DFT results

formula & symmetry & theory & remark & relative energy E_rel (reference: Ibam structure) [meV per atom] \\
\hline
C1 Te2 & P-3m1, #164 & MS-PBEl & doubtful: it includes the strain energy of another functional's geometry & 141.3 \\